formula	space group	case	method	remark	energy relative to the R3 order with 100% unlike pairs [meV/atom]
PdCo2RhO6	No. 146	R3 order with 25% unlike pairs	r2SCAN	doubtful: it includes the strain energy of another functional's geometry	-4.712